compound; symmetry; system; method; result; observed
BiSbS3; -; nanosheet, using the BiSbSe3 cell parameters; WC; lowest zone-center optical phonon frequency (negative if imaginary) 50.05 cm^-1; -
VAlO3; R-3; -1.5% biaxial strain in the (0001) plane; LAK; "DOS spin polarization near EF 100 %; largest local spin magnetic moment μ_spin 1.843 μB"; -
tetragonal Hf2TiC2O; I4/mmm; -; PBEsol; "calculated density 10.74 g/cm³; average nearest-neighbor distance ⟨dNN⟩ 2.175 Å; unit cell dimension a 3.210 Å; c-axis length 13.35 Å; mean bond length between the C site and its 6 nearest neighbours 2.257 Å"; -
rhombohedral Mn3FeSi4; R3; shear strain of +3% between the [0001] and [11-20] directions; PBE; computed energy band gap 0.0 eV; -
trigonal Ta2V3MoC6; P3m1; -; PET-OMAD-S (machine-learned potential); lowest zone-center optical phonon frequency (negative if imaginary) 68.22 cm^-1; -
cubic NaBr (sodium bromide); Pm-3m; -; AM05; "elastic modulus C11 62.58 GPa; elastic modulus C12 0.40 GPa; elastic modulus C44 -2.25 GPa"; -
trigonal Ta2N (ditantalum nitride); P-3m1; -; LDA; "density of electronic states g(E) within roughly 0.2 eV on either side of the Fermi level 0.354 states/eV per atom; average electron speed at the Fermi level 6.948 10⁵ m/s"; -
B4N2AsP; P1; -1% uniaxial strain along [001]; r2SCAN+rVV10; computed energy band gap 0.0 eV; -
cubic LuHg; Pm-3m; using the LuAu cell parameters; PBE; "average nearest-neighbor distance ⟨dNN⟩ 3.053 Å; mean bond length between the Hg site and its 8 nearest neighbours 3.053 Å"; -
cubic perovskite calcium titanate; -; -; PBEsol; "lowest zone-center optical phonon frequency (negative if imaginary) -141.5 cm^-1; average ε∞ 6.277; static refractive index n(0) averaged over directions 2.505; Δn (ne − no) 0.000"; CaTiO3 (perovskite, Pnma): electronic permittivity 6.3, refractive index 2.34 (natural mineral), size of the birefringence 0.017 (at 589 nm)
orthorhombic Ba3Ti2SnO9; Cmmm; (010) biaxial strain, ε = +0.75%; PBEsol; "unit cell dimension a 5.735 Å; length of lattice vector b 17.00 Å; c-axis length 4.068 Å; calculated density 6.450 g/cm³; average nearest-neighbor distance ⟨dNN⟩ 2.153 Å; shortest Ba–neighbor distance in the first coordination shell 2.752 Å"; -
orthorhombic InGa2PAs2; Imm2; (001) biaxial strain, ε = -2%; PBEsol; "maximum distance from Ga to its first-shell neighbors 2.444 Å; out-of-plane strain normal to (001) 1.895 %"; -
hexagonal SbVTe4; P63/mmc; -; PBE+D3(BJ); "calculated density 7.043 g/cm³; average nearest-neighbor distance ⟨dNN⟩ 2.861 Å; unit cell dimension a 3.728 Å; c-axis length 26.76 Å; mean bond length between the Te site and its 3 nearest neighbours 2.861 Å"; -
monoclinic TaNbAs2; Pm; -; r2SCAN; ΔEf -0.1 eV per atom; -
orthorhombic Pd8Ge3Si; Pmm2; -; r2SCAN; "unit cell dimension a 4.372 Å; length of lattice vector b 5.669 Å; c-axis length 7.168 Å; calculated density 10.26 g/cm³; average nearest-neighbor distance ⟨dNN⟩ 2.502 Å; shortest Pd–neighbor distance in the first coordination shell 2.392 Å"; -
trigonal InGaAlP3; P3m1; -; rSCAN; computed energy band gap 1.5 eV; -